Relaxed structures from a DFT study of TaI5 adsorbed on Si-terminated TaSi2(10-12) precovered with 3.9 N(CH3)2 per nm²

They can include metastable forms and reference structures, such as a clean host or a free molecule. Learned potentials proposed many of the starting structures, and made any amorphous part.

A slab (C12H36I5N6Si60Ta28, net moment 0.5 μB), relaxed in rev-vdW-DF2 with the first 45 atoms held:
147
Lattice="14.3049 0 0 -4.6427 10.6756 0 0 0 30" pbc="T T F"
Si 10.787 1.638 6
Si 6.519 2.264 6.038
Si -0.298 5.197 6
Si 9.74 5.822 6.038
Si 2.923 8.755 6
Si -1.344 9.381 6.038
Si 13.721 0.529 6.488
Si 2.636 4.087 6.488
Si 5.857 7.646 6.488
Ta 8.317 0.564 6.88
Si 4.068 1.101 6.86
Ta 11.538 4.123 6.88
Si 7.289 4.66 6.86
Ta 0.454 7.681 6.88
Si 10.509 8.218 6.86
Ta 0.257 3.004 7.31
Ta 3.478 6.563 7.31
Ta 6.698 10.121 7.31
Ta 1.67 0.107 7.74
Ta 4.891 3.665 7.74
Ta 8.112 7.224 7.74
Si 9.069 3.049 7.759
Si -2.015 6.607 7.759
Si 1.205 10.166 7.759
Si 12.182 1.921 8.132
Si 1.098 5.48 8.132
Si 4.319 9.038 8.132
Si 6.761 2.045 8.581
Si 2.493 2.671 8.62
Si 9.981 5.604 8.581
Si 5.714 6.229 8.62
Si -1.103 9.162 8.581
Si 8.935 9.788 8.62
Si 9.695 0.936 9.069
Si -1.389 4.494 9.069
Si 1.831 8.053 9.069
Si 0.042 1.508 9.442
Si 3.263 5.067 9.442
Si 6.483 8.625 9.442
Ta 4.291 0.971 9.461
Ta 7.512 4.53 9.461
Ta 10.733 8.088 9.461
Ta 10.536 3.411 9.891
Ta -0.548 6.97 9.891
Ta 2.672 10.528 9.891
Ta 11.945 0.521 10.287
Si 5.05 3.459 10.295
Ta 0.858 4.075 10.288
Si 8.282 7.019 10.298
Ta 4.08 7.634 10.284
Si -2.823 10.556 10.286
Si 8.186 2.308 10.704
Si 11.397 5.861 10.718
Si 0.321 9.424 10.705
Si 1.686 6.618 11.124
Si 4.899 10.179 11.14
Si 12.778 3.066 11.19
Si 9.144 9.593 11.224
Si 2.67 2.492 11.278
Si 5.906 6.063 11.287
Si 5.671 1.353 11.735
Si 8.93 4.901 11.744
Si -2.202 8.472 11.729
Ta 0.304 1.397 11.996
Ta 3.534 4.99 11.972
Ta 6.752 8.55 11.969
Si 10.345 1.908 12.182
Si -0.729 5.468 12.185
Si 2.498 9.034 12.187
Ta 3.293 0.238 12.326
Ta 6.526 3.806 12.331
Ta 9.759 7.371 12.353
Si 12.175 0.346 12.88
Ta 7.906 0.852 12.876
Si 1.073 3.857 12.924
Ta 11.18 4.351 12.894
Si 4.337 7.443 12.919
Ta 0.048 7.973 12.87
Si -3.754 9.801 13.186
Si 4.05 2.782 13.306
Si 7.369 6.324 13.278
Si 1.833 6.256 13.505
Si 5.095 9.847 13.535
Si 8.738 3.257 13.588
Si -2.318 6.751 13.59
Si 0.869 10.342 13.583
Si 12.94 2.537 13.85
N 6.707 0.335 14.831
N -1.183 7.519 14.84
N 9.929 3.847 14.869
N 3.528 2.77 14.984
N 7.042 6.433 14.984
H 3.269 0.692 15.131
H 6.078 4.574 15.138
H 2.735 8.991 15.098
H -2.183 9.379 15.09
H 10.434 1.781 15.169
H 5.974 2.304 15.182
H 3.747 4.849 15.236
H -0.297 5.618 15.18
H 9.417 5.888 15.201
H 7.938 8.334 15.155
H 8.769 10.63 15.186
N 13.358 2.048 15.49
H 1.837 1.643 15.599
C 2.943 1.615 15.636
C 6.379 1.455 15.739
C -0.581 6.513 15.745
C -1.673 8.62 15.693
C 2.556 9.898 15.689
C 10.243 2.692 15.751
C 3.323 3.981 15.757
C 9.735 5.008 15.764
C 6.34 5.439 15.766
C 7.36 7.62 15.759
H 2.242 4.182 15.912
C 13.46 0.693 16
H 6.436 8.129 16.108
H -1.044 4.025 16.196
H 5.414 5.865 16.19
H 0.321 6.936 16.219
H -0.817 9.089 16.209
H 3.493 10.201 16.182
H 7.298 1.771 16.259
H 10.697 5.23 16.258
H 9.393 2.505 16.432
H 11.124 2.924 16.36
H -2.383 8.238 16.449
H 0.109 0.537 16.541
H 5.644 1.135 16.5
C -0.742 3.03 16.541
H 8.994 4.777 16.549
H -1.303 6.236 16.535
H 1.808 9.668 16.469
H 6.948 5.086 16.621
H 12.639 0.476 16.713
H 3.259 1.561 16.696
H 7.955 7.354 16.653
H 3.795 3.898 16.755
H 0.319 3.075 16.856
H 12.969 2.778 17.441
I 3.676 7.398 18.23
I 10.003 0.069 18.564
I 8.501 8.862 19.344
Ta 5.87 8.258 19.604
I 6.612 5.644 19.785
I 5.176 8.689 22.08

A slab (C12H36I5N6Si60Ta28, net moment 0.4 μB), relaxed in rev-vdW-DF2 with the first 45 atoms held:
147
Lattice="14.3049 0 0 -4.6427 10.6756 0 0 0 30" pbc="T T F"
Si 10.787 1.638 6
Si 6.519 2.264 6.038
Si -0.298 5.197 6
Si 9.74 5.822 6.038
Si 2.923 8.755 6
Si -1.344 9.381 6.038
Si 13.721 0.529 6.488
Si 2.636 4.087 6.488
Si 5.857 7.646 6.488
Ta 8.317 0.564 6.88
Si 4.068 1.101 6.86
Ta 11.538 4.123 6.88
Si 7.289 4.66 6.86
Ta 0.454 7.681 6.88
Si 10.509 8.218 6.86
Ta 0.257 3.004 7.31
Ta 3.478 6.563 7.31
Ta 6.698 10.121 7.31
Ta 1.67 0.107 7.74
Ta 4.891 3.665 7.74
Ta 8.112 7.224 7.74
Si 9.069 3.049 7.759
Si -2.015 6.607 7.759
Si 1.205 10.166 7.759
Si 12.182 1.921 8.132
Si 1.098 5.48 8.132
Si 4.319 9.038 8.132
Si 6.761 2.045 8.581
Si 2.493 2.671 8.62
Si 9.981 5.604 8.581
Si 5.714 6.229 8.62
Si -1.103 9.162 8.581
Si 8.935 9.788 8.62
Si 9.695 0.936 9.069
Si -1.389 4.494 9.069
Si 1.831 8.053 9.069
Si 0.042 1.508 9.442
Si 3.263 5.067 9.442
Si 6.483 8.625 9.442
Ta 4.291 0.971 9.461
Ta 7.512 4.53 9.461
Ta 10.733 8.088 9.461
Ta 10.536 3.411 9.891
Ta -0.548 6.97 9.891
Ta 2.672 10.528 9.891
Ta 11.948 0.526 10.293
Si 5.035 3.441 10.288
Ta 0.861 4.085 10.293
Si 8.273 7.02 10.301
Ta 4.081 7.635 10.287
Si -2.816 10.554 10.298
Si 8.186 2.311 10.7
Si 11.402 5.865 10.719
Si 0.311 9.424 10.721
Si 4.9 10.178 11.13
Si 2.68 2.474 11.23
Si 12.768 3.077 11.19
Si 1.694 6.632 11.192
Si 9.14 9.598 11.211
Si 5.893 6.067 11.3
Si 5.655 1.355 11.719
Si 8.927 4.909 11.732
Si -2.173 8.473 11.735
Ta 0.293 1.409 11.999
Ta 3.52 4.965 11.995
Ta 6.752 8.557 11.967
Si 10.352 1.908 12.193
Si -0.74 5.465 12.207
Si 2.492 9.028 12.198
Ta 6.51 3.807 12.326
Ta 3.291 0.259 12.369
Ta 9.753 7.381 12.354
Si 12.192 0.372 12.902
Ta 7.898 0.866 12.857
Si 1.078 3.894 12.896
Ta 11.165 4.371 12.895
Si 4.308 7.436 12.926
Ta 0.084 7.939 12.883
Si 4.111 2.701 13.169
Si -3.763 9.796 13.163
Si 7.355 6.339 13.286
Si 5.099 9.873 13.518
Si 8.724 3.257 13.566
Si -2.333 6.795 13.584
Si 0.889 10.319 13.592
Si 13.008 2.662 13.847
Si 1.844 6.118 13.842
N 6.674 0.432 14.811
N 9.892 3.844 14.859
N -1.243 7.568 14.851
H 5.694 2.307 15.045
N 6.971 6.439 14.986
H -2.008 9.558 14.982
H 10.463 1.789 15.12
H 13.958 0.225 15.242
H 6.177 4.5 15.159
H 9.369 5.878 15.223
H 7.808 8.362 15.209
H 2.914 9.206 15.169
H 2.295 3.563 15.259
H -0.482 5.64 15.316
N -0.893 2.248 15.503
N 2.28 5.665 15.49
C -1.682 8.74 15.636
C 6.194 1.545 15.654
C 10.175 2.662 15.72
C 6.174 5.462 15.696
C 2.625 10.105 15.727
C 9.629 4.974 15.778
H 5.123 5.794 15.781
C -0.822 6.545 15.83
C 7.156 7.661 15.75
C -0.195 1.055 15.947
H 6.188 8.169 15.943
H 0.899 1.221 16.043
C 2.619 4.338 15.97
H 3.706 4.209 16.141
H 7.051 2.009 16.168
H -1.593 4.085 16.241
H 2.038 7.634 16.175
H -0.832 9.103 16.239
H 3.521 10.528 16.21
H 9.277 2.41 16.312
H -2.512 8.468 16.314
H 5.485 1.176 16.419
H 10.979 2.899 16.424
H 10.543 5.163 16.365
H -0.002 6.938 16.445
H 8.818 4.723 16.485
H -1.665 6.292 16.5
C 2.481 6.687 16.503
H 1.898 9.835 16.514
C -0.965 3.245 16.558
H 6.567 5.298 16.718
H 3.554 6.871 16.715
H 7.613 7.433 16.733
H 0.035 3.641 16.82
H 13.721 0.743 16.934
H 2.112 4.147 16.935
H 12.906 2.809 17.476
H 2.008 6.393 17.459
I 6.099 10.623 18.177
I 7.154 2.957 19.208
I 2.707 9.866 19.707
I 10.86 3.385 19.819
Ta 9.132 1.263 19.889
I 9.537 0.854 22.459

A slab (C12H36I5N6Si60Ta28), relaxed in rev-vdW-DF2 with the first 45 atoms held:
147
Lattice="14.3049 0 0 -4.6427 10.6756 0 0 0 30" pbc="T T F"
Si 10.787 1.638 6
Si 6.519 2.264 6.038
Si -0.298 5.197 6
Si 9.74 5.822 6.038
Si 2.923 8.755 6
Si -1.344 9.381 6.038
Si 13.721 0.529 6.488
Si 2.636 4.087 6.488
Si 5.857 7.646 6.488
Ta 8.317 0.564 6.88
Si 4.068 1.101 6.86
Ta 11.538 4.123 6.88
Si 7.289 4.66 6.86
Ta 0.454 7.681 6.88
Si 10.509 8.218 6.86
Ta 0.257 3.004 7.31
Ta 3.478 6.563 7.31
Ta 6.698 10.121 7.31
Ta 1.67 0.107 7.74
Ta 4.891 3.665 7.74
Ta 8.112 7.224 7.74
Si 9.069 3.049 7.759
Si -2.015 6.607 7.759
Si 1.205 10.166 7.759
Si 12.182 1.921 8.132
Si 1.098 5.48 8.132
Si 4.319 9.038 8.132
Si 6.761 2.045 8.581
Si 2.493 2.671 8.62
Si 9.981 5.604 8.581
Si 5.714 6.229 8.62
Si -1.103 9.162 8.581
Si 8.935 9.788 8.62
Si 9.695 0.936 9.069
Si -1.389 4.494 9.069
Si 1.831 8.053 9.069
Si 0.042 1.508 9.442
Si 3.263 5.067 9.442
Si 6.483 8.625 9.442
Ta 4.291 0.971 9.461
Ta 7.512 4.53 9.461
Ta 10.733 8.088 9.461
Ta 10.536 3.411 9.891
Ta -0.548 6.97 9.891
Ta 2.672 10.528 9.891
Ta 11.946 0.527 10.285
Si 5.05 3.471 10.299
Si 8.282 7.005 10.295
Ta 4.103 7.643 10.298
Si -2.82 10.59 10.323
Ta 0.849 4.082 10.352
Si 8.211 2.327 10.691
Si 11.405 5.847 10.742
Si 0.32 9.428 10.696
Si 4.932 10.189 11.135
Si 2.629 2.467 11.236
Si 12.728 3.064 11.198
Si 9.12 9.604 11.222
Si 5.959 6.035 11.292
Si 1.675 6.614 11.332
Si 5.725 1.377 11.587
Si -2.142 8.547 11.58
Si 8.987 4.911 11.838
Ta 0.221 1.379 12
Ta 3.597 5.021 11.984
Ta 6.76 8.549 11.965
Si -0.75 5.57 12.139
Si 10.371 1.937 12.225
Si 2.595 8.902 12.167
Ta 6.609 3.753 12.341
Ta 9.808 7.406 12.31
Ta 3.241 0.287 12.514
Ta 7.934 0.819 12.761
Si 12.106 0.347 12.901
Si 4.455 7.467 12.932
Ta -0.002 8.028 12.897
Si 4.227 2.807 13.006
Ta 11.277 4.441 12.977
Si 0.561 3.78 13.058
Si 7.526 6.364 13.189
Si -3.69 9.771 13.188
Si 0.97 10.327 13.204
Si 8.833 3.095 13.743
Si -2.355 7.115 13.736
Si 5.21 9.84 13.786
Si 12.821 2.497 14.024
Si 2.327 4.886 14.125
H 6.507 3.806 14.446
H 5.177 5.069 14.529
N 7.161 5.813 14.82
C 6.161 4.781 14.931
N 11.78 5.72 14.91
H 0.35 0.64 15.135
H -0.447 5.475 15.073
I 3.118 1.72 15.209
H 9.701 5.967 15.246
Ta -0.613 9.756 15.181
H 10.635 1.582 15.255
I 6.648 0.666 15.411
H 7.678 9.777 15.363
N 9.079 2.987 15.503
I 1.158 7.69 15.531
N 5.595 9.488 15.483
N 13.228 2.071 15.707
C -1.329 5.495 15.72
N 2.471 4.853 15.848
C 10.605 5.663 15.793
H 8.008 7.454 15.8
C 9.814 1.818 15.946
C 7.157 6.768 15.916
H 6.234 7.362 15.925
H 9.178 0.927 16.024
C -0.122 1.037 16.041
H 6.027 4.439 15.97
H 4.11 6.185 15.951
H 3.65 8.851 15.984
H 10.479 4.631 16.129
C 6.862 9.823 16.099
H 0.745 3.687 16.155
H -1.394 4.551 16.249
H 8.114 4.633 16.364
I -2.956 8.931 16.383
H -1.224 6.305 16.462
C 4.588 9.141 16.471
H 11.498 0.152 16.551
H 13.702 0.202 16.578
C 8.411 3.62 16.624
C 3.506 5.545 16.605
H 0.668 1.423 16.713
C 1.486 4.251 16.735
H 10.743 6.318 16.669
H 11.807 3.224 16.791
H 10.225 2.006 16.946
H 7.261 6.254 16.89
H 7.095 9.114 16.914
C 12.649 2.549 16.953
H 7.524 3.049 16.965
H 4.162 4.819 17.121
H 4.93 8.288 17.09
H 4.37 9.968 17.176
H 0.973 5.029 17.332
H 1.985 3.561 17.442
H 3.044 6.186 17.378
H 9.101 3.676 17.486
H 12.29 1.696 17.559
H -0.898 3.067 17.575
I -0.028 10.339 18.059

A slab (C12H36I5N6Si60Ta28, net moment 0.4 μB), relaxed in rev-vdW-DF2 with the first 45 atoms held:
147
Lattice="14.3049 0 0 -4.6427 10.6756 0 0 0 30" pbc="T T F"
Si 10.787 1.638 6
Si 6.519 2.264 6.038
Si -0.298 5.197 6
Si 9.74 5.822 6.038
Si 2.923 8.755 6
Si -1.344 9.381 6.038
Si 13.721 0.529 6.488
Si 2.636 4.087 6.488
Si 5.857 7.646 6.488
Ta 8.317 0.564 6.88
Si 4.068 1.101 6.86
Ta 11.538 4.123 6.88
Si 7.289 4.66 6.86
Ta 0.454 7.681 6.88
Si 10.509 8.218 6.86
Ta 0.257 3.004 7.31
Ta 3.478 6.563 7.31
Ta 6.698 10.121 7.31
Ta 1.67 0.107 7.74
Ta 4.891 3.665 7.74
Ta 8.112 7.224 7.74
Si 9.069 3.049 7.759
Si -2.015 6.607 7.759
Si 1.205 10.166 7.759
Si 12.182 1.921 8.132
Si 1.098 5.48 8.132
Si 4.319 9.038 8.132
Si 6.761 2.045 8.581
Si 2.493 2.671 8.62
Si 9.981 5.604 8.581
Si 5.714 6.229 8.62
Si -1.103 9.162 8.581
Si 8.935 9.788 8.62
Si 9.695 0.936 9.069
Si -1.389 4.494 9.069
Si 1.831 8.053 9.069
Si 0.042 1.508 9.442
Si 3.263 5.067 9.442
Si 6.483 8.625 9.442
Ta 4.291 0.971 9.461
Ta 7.512 4.53 9.461
Ta 10.733 8.088 9.461
Ta 10.536 3.411 9.891
Ta -0.548 6.97 9.891
Ta 2.672 10.528 9.891
Ta 11.947 0.524 10.286
Si 5.035 3.44 10.289
Ta 0.86 4.084 10.295
Si 8.275 7.019 10.301
Ta 4.08 7.634 10.286
Si -2.817 10.556 10.301
Si 8.185 2.312 10.7
Si 11.402 5.865 10.72
Si 0.31 9.425 10.722
Si 4.899 10.176 11.128
Si 2.681 2.474 11.232
Si 12.77 3.076 11.192
Si 1.693 6.63 11.191
Si 9.145 9.6 11.213
Si 5.893 6.067 11.299
Si 5.655 1.356 11.722
Si 8.927 4.909 11.738
Si -2.178 8.478 11.741
Ta 0.295 1.407 11.999
Ta 3.52 4.965 11.995
Ta 6.752 8.557 11.964
Si 10.347 1.911 12.187
Si -0.741 5.465 12.204
Si 2.49 9.029 12.198
Ta 6.51 3.807 12.328
Ta 3.294 0.26 12.374
Ta 9.752 7.382 12.355
Si 12.178 0.358 12.881
Ta 7.902 0.865 12.854
Si 1.072 3.884 12.902
Ta 11.165 4.366 12.895
Si 4.303 7.432 12.926
Ta 0.082 7.94 12.883
Si 4.108 2.702 13.174
Si -3.768 9.802 13.177
Si 7.353 6.341 13.288
Si 5.087 9.854 13.514
Si 8.724 3.254 13.573
Si -2.333 6.791 13.581
Si 0.893 10.321 13.6
Si 12.951 2.587 13.843
Si 1.834 6.113 13.832
N 6.691 0.442 14.81
N -1.241 7.553 14.848
N 9.89 3.841 14.871
H 5.741 2.336 15.016
N 6.972 6.453 14.988
H -1.996 9.548 14.993
H 13.473 0.018 15.181
H 10.43 1.785 15.158
H 6.124 4.536 15.153
H 9.367 5.88 15.203
H 7.847 8.358 15.198
H 2.915 9.213 15.185
H 2.259 3.567 15.277
H -0.47 5.627 15.303
N 13.322 2.102 15.491
N 2.272 5.673 15.476
C 6.217 1.569 15.638
C -1.672 8.724 15.64
C 10.19 2.677 15.749
C 6.191 5.479 15.719
C 2.636 10.119 15.736
C 9.635 4.986 15.771
C -0.825 6.523 15.824
C 7.198 7.667 15.754
C 13.688 0.776 15.948
H 5.16 5.841 15.886
C 2.626 4.35 15.958
H 6.243 8.191 15.974
H 3.717 4.211 16.081
H 0.46 0.706 16.199
H 7.071 2.022 16.168
H -1.282 4.043 16.238
H 1.989 7.636 16.166
H -0.822 9.077 16.248
H 3.538 10.542 16.21
H 10.556 5.19 16.343
H -2.501 8.455 16.322
H 5.481 1.218 16.383
H 9.315 2.459 16.39
H 11.038 2.919 16.399
H 8.829 4.747 16.489
H -1.675 6.259 16.48
C 2.469 6.703 16.483
H -0.019 6.917 16.456
H 1.91 9.862 16.528
C -0.848 3.087 16.551
H 6.636 5.267 16.709
H 3.541 6.917 16.668
H 7.677 7.426 16.722
H 0.21 3.253 16.825
H 13.111 0.515 16.857
H 2.17 4.179 16.95
H 2.029 6.395 17.449
H 12.933 2.751 17.467
I 2.858 1.061 18.104
I 5.045 3.871 19.291
I 7.757 1.262 19.361
I 0.604 9.125 19.36
Ta 5.07 1.168 19.672
I 4.43 1.17 22.205

A slab (C12H36I5N6Si60Ta28), relaxed in rev-vdW-DF2 with the first 45 atoms held:
147
Lattice="14.3049 0 0 -4.6427 10.6756 0 0 0 30" pbc="T T F"
Si 10.787 1.638 6
Si 6.519 2.264 6.038
Si -0.298 5.197 6
Si 9.74 5.822 6.038
Si 2.923 8.755 6
Si -1.344 9.381 6.038
Si 13.721 0.529 6.488
Si 2.636 4.087 6.488
Si 5.857 7.646 6.488
Ta 8.317 0.564 6.88
Si 4.068 1.101 6.86
Ta 11.538 4.123 6.88
Si 7.289 4.66 6.86
Ta 0.454 7.681 6.88
Si 10.509 8.218 6.86
Ta 0.257 3.004 7.31
Ta 3.478 6.563 7.31
Ta 6.698 10.121 7.31
Ta 1.67 0.107 7.74
Ta 4.891 3.665 7.74
Ta 8.112 7.224 7.74
Si 9.069 3.049 7.759
Si -2.015 6.607 7.759
Si 1.205 10.166 7.759
Si 12.182 1.921 8.132
Si 1.098 5.48 8.132
Si 4.319 9.038 8.132
Si 6.761 2.045 8.581
Si 2.493 2.671 8.62
Si 9.981 5.604 8.581
Si 5.714 6.229 8.62
Si -1.103 9.162 8.581
Si 8.935 9.788 8.62
Si 9.695 0.936 9.069
Si -1.389 4.494 9.069
Si 1.831 8.053 9.069
Si 0.042 1.508 9.442
Si 3.263 5.067 9.442
Si 6.483 8.625 9.442
Ta 4.291 0.971 9.461
Ta 7.512 4.53 9.461
Ta 10.733 8.088 9.461
Ta 10.536 3.411 9.891
Ta -0.548 6.97 9.891
Ta 2.672 10.528 9.891
Ta 11.945 0.516 10.293
Si 5.027 3.468 10.285
Si 8.284 7.026 10.284
Ta 4.095 7.649 10.298
Si -2.809 10.596 10.323
Ta 0.846 4.067 10.356
Si 8.216 2.323 10.681
Si 11.408 5.834 10.734
Si 0.319 9.427 10.696
Si 4.927 10.19 11.143
Si 12.716 3.032 11.189
Si 9.128 9.601 11.222
Si 2.658 2.505 11.298
Si 5.954 6.078 11.275
Si 1.675 6.591 11.335
Si 5.707 1.405 11.601
Si -2.136 8.55 11.584
Si 9.011 4.895 11.795
Ta 0.232 1.369 11.988
Ta 3.635 5.029 12.019
Ta 6.767 8.56 11.96
Si -0.767 5.585 12.144
Si 2.593 8.91 12.163
Si 10.338 1.958 12.265
Ta 6.601 3.807 12.281
Ta 9.82 7.389 12.287
Ta 3.246 0.29 12.517
Ta 7.92 0.836 12.748
Si 12.075 0.342 12.919
Si 4.458 7.494 12.935
Ta 0.004 8.018 12.905
Ta 11.284 4.411 12.965
Si 4.3 2.844 13.102
Si 0.43 3.749 13.07
Si 7.525 6.315 13.187
Si -3.672 9.742 13.173
Si 0.97 10.322 13.195
Si 8.692 3.171 13.747
Si -2.363 7.06 13.758
Si 5.189 9.912 13.827
Si 12.771 2.429 14.058
Si 2.238 4.796 14.111
N 11.751 5.635 14.915
N 7.42 6.472 14.929
H 0.338 0.535 15.044
H -0.476 5.395 15.098
H 5.664 5.362 15.116
H 9.136 7.698 15.073
I 3.092 1.646 15.223
H 9.645 5.676 15.226
Ta -0.567 9.719 15.203
I 6.667 0.592 15.387
H 5.466 7.106 15.357
H 7.615 8.536 15.393
N 8.627 3.097 15.501
C 6.141 6.252 15.548
I 1.114 7.59 15.533
C 8.144 7.584 15.532
N 5.367 9.652 15.579
N 13.204 1.921 15.716
H 10.398 1.99 15.657
H 6.677 3.831 15.72
C -1.368 5.38 15.73
H 11.716 0.17 15.838
N 2.329 4.695 15.835
C 10.571 5.521 15.788
H 3.643 8.454 15.778
C -0.176 0.832 15.967
H 3.936 6.025 16.023
H 0.609 3.509 16.092
H -1.442 4.406 16.205
H 10.549 4.511 16.21
C 9.55 2.311 16.275
C 7.582 3.668 16.319
C 4.384 8.967 16.399
C 6.379 10.239 16.428
H 8.976 10.617 16.374
H -1.277 6.15 16.516
I -2.836 8.836 16.481
C 3.396 5.29 16.622
H 6.237 6.124 16.642
H 10.63 6.244 16.62
H 8.286 7.396 16.613
H 0.586 1.13 16.712
H 9.047 1.408 16.671
C 1.339 4.065 16.691
H 7.89 4.631 16.769
H 11.879 3.081 16.913
C 12.69 2.36 17.006
H 4.099 4.517 16.99
H 6.944 9.464 16.98
H 7.327 2.974 17.141
H 4.876 8.22 17.052
H 3.845 9.667 17.067
H 10.56 0.206 17.2
H 9.922 2.869 17.154
H 0.82 4.824 17.307
H 1.836 3.36 17.385
H 2.973 5.813 17.498
H 12.304 1.498 17.579
H -0.813 2.81 17.622
I 0.092 10.313 18.079

A slab (C12H36I5N6Si60Ta28), relaxed in rev-vdW-DF2 with the first 45 atoms held:
147
Lattice="14.3049 0 0 -4.6427 10.6756 0 0 0 30" pbc="T T F"
Si 10.787 1.638 6
Si 6.519 2.264 6.038
Si -0.298 5.197 6
Si 9.74 5.822 6.038
Si 2.923 8.755 6
Si -1.344 9.381 6.038
Si 13.721 0.529 6.488
Si 2.636 4.087 6.488
Si 5.857 7.646 6.488
Ta 8.317 0.564 6.88
Si 4.068 1.101 6.86
Ta 11.538 4.123 6.88
Si 7.289 4.66 6.86
Ta 0.454 7.681 6.88
Si 10.509 8.218 6.86
Ta 0.257 3.004 7.31
Ta 3.478 6.563 7.31
Ta 6.698 10.121 7.31
Ta 1.67 0.107 7.74
Ta 4.891 3.665 7.74
Ta 8.112 7.224 7.74
Si 9.069 3.049 7.759
Si -2.015 6.607 7.759
Si 1.205 10.166 7.759
Si 12.182 1.921 8.132
Si 1.098 5.48 8.132
Si 4.319 9.038 8.132
Si 6.761 2.045 8.581
Si 2.493 2.671 8.62
Si 9.981 5.604 8.581
Si 5.714 6.229 8.62
Si -1.103 9.162 8.581
Si 8.935 9.788 8.62
Si 9.695 0.936 9.069
Si -1.389 4.494 9.069
Si 1.831 8.053 9.069
Si 0.042 1.508 9.442
Si 3.263 5.067 9.442
Si 6.483 8.625 9.442
Ta 4.291 0.971 9.461
Ta 7.512 4.53 9.461
Ta 10.733 8.088 9.461
Ta 10.536 3.411 9.891
Ta -0.548 6.97 9.891
Ta 2.672 10.528 9.891
Ta 11.943 0.531 10.299
Si 5.04 3.456 10.287
Ta 0.871 4.084 10.308
Si 8.269 7.026 10.321
Ta 4.085 7.642 10.315
Si -2.841 10.564 10.274
Si 8.193 2.299 10.72
Si 11.395 5.886 10.695
Si 0.323 9.424 10.699
Si 2.676 2.461 11.237
Si 12.778 3.113 11.2
Si 5.904 6.049 11.25
Si 1.701 6.662 11.193
Si 9.092 9.557 11.22
Si 4.904 10.234 11.22
Si 5.737 1.356 11.657
Si 8.937 4.954 11.709
Si -2.18 8.458 11.733
Ta 0.255 1.443 12.003
Ta 3.514 4.955 11.973
Ta 6.708 8.556 11.989
Si 2.511 9.03 12.007
Si 10.373 1.941 12.2
Si -0.57 5.413 12.174
Ta 3.299 0.206 12.275
Ta 6.538 3.813 12.313
Ta 9.8 7.357 12.398
Si 12.157 0.457 12.897
Ta 11.195 4.412 12.893
Ta 7.947 0.862 12.972
Si 4.331 7.577 13.02
Ta 0.154 8.111 12.956
Si -3.715 9.865 13.048
Si 4.304 2.705 13.129
Si 1.201 3.91 13.071
Si 7.259 6.353 13.296
Si -2.112 6.695 13.435
Si 8.778 3.285 13.489
Si 5.461 0.034 13.675
Si 2.135 6.392 13.706
Si 5.281 9.922 13.834
H 2.447 1.118 13.898
Si 13.078 2.78 13.987
H 5.973 4.056 14.448
N 10.018 8.71 14.356
Ta 2.568 8.987 14.516
H 7.907 8.577 14.577
N 4.42 1.548 14.715
C 3.074 0.959 14.831
N 9.871 4.019 14.751
N 1.512 5.011 14.84
H 8.57 10.165 14.94
H 3.406 4.11 15.045
N 6.784 5.965 14.95
H 9.333 6.066 14.976
H -2.291 8.373 15.003
C 8.759 9.092 15.025
H 0.488 0.785 15.132
H 10.441 2.011 15.164
H -0.459 5.723 15.212
H -1.555 10.604 15.207
C 6.366 4.644 15.32
C -3.293 8.492 15.43
H 2.469 1.544 15.531
C 9.661 5.216 15.581
N -0.78 2.383 15.66
C 10.21 2.94 15.693
C 2.521 4.318 15.658
H 7.153 4.023 15.797
C 0.419 5.361 15.761
I 7.638 0.733 15.931
H 6.592 7.83 15.926
C 0.089 1.277 16.029
H 2.08 3.386 16.041
H 5.507 4.704 16.012
H 10.762 7.595 16.016
I 0.089 8.737 15.963
C 4.769 2.016 16.086
H 5.714 2.547 16.096
H 10.623 5.466 16.056
C 6.918 6.809 16.128
H 8.82 8.851 16.095
H -3.252 9.344 16.133
H 11.067 3.248 16.278
H 0.164 4.474 16.332
H 9.375 2.763 16.388
H 8.929 5.007 16.378
I 6.227 10.321 16.407
H 3.971 2.667 16.461
H 2.818 4.951 16.507
H 0.77 6.131 16.462
H 7.946 6.843 16.532
H 13.85 0.539 16.643
H 0.928 1.622 16.662
H 4.817 1.155 16.767
H -1.708 3.95 16.787
I 3.517 7.604 16.768
C -1.246 2.965 16.92
H 6.267 6.424 16.926
H 12.353 2.286 17.432
H -0.387 3.093 17.605
I -1.89 10.396 18.489
